First-principles data

[r2SCAN+rVV10] one W atom on free-standing monolayer 1H-WSe2 with a vacancy of one W and all its six Se neighbours (remark: this method missed its lab check; the empty opening is metastable): binding energy at the most stable site, relative to the free atom (positive = bound) = 8.62 eV, transition-state energy relative to the isolated atom, for passage through the sheet = -7.72 eV, ΔE at the most stable site vs. bulk W = -0.26 eV, relative energy of the pass-through transition state (zero: W atom in its bulk) = 0.64 eV, ΔE at the most stable site, relative to an adatom on the defect-free sheet = -7.44 eV, saddle-point energy for permeation through the sheet, relative to an adatom on the pristine sheet = -6.54 eV
[r2SCAN+rVV10] one Mo atom on free-standing graphene with a single C vacancy whose 3 rim atoms are replaced by N (remark: this method missed its lab check): binding energy at the most stable site, relative to the free atom (positive = bound) = 4.02 eV, transition-state energy relative to the isolated atom, for passage through the sheet = -1.41 eV, ΔE at the most stable site vs. bulk Mo = 1.97 eV, relative energy of the pass-through transition state (zero: Mo atom in its bulk) = 4.58 eV, ΔE at the most stable site, relative to an adatom on the defect-free sheet = -3.72 eV, saddle-point energy for permeation through the sheet, relative to an adatom on the pristine sheet = -1.12 eV
[DFT (r2SCAN)] Cu (No. 225), Al_Cu-N_i pair, 108-site cell, d_pair = 4.05 Å, 1 host neighbor in common, CN(N–Cu) = 6 (remark: not checked against measurements): pair binding energy (positive when binding is favorable) = 0.015 eV
[r2SCAN+rVV10] one Mn atom on free-standing pristine monolayer GaS (remark: this method missed its lab check): binding energy at the most stable site, relative to the free atom (positive = bound) = 1.08 eV, transition-state energy relative to the isolated atom, for passage through the sheet = 0.34 eV, ΔE at the most stable site vs. bulk Mn = 2.38 eV, relative energy of the pass-through transition state (zero: Mn atom in its bulk) = 3.79 eV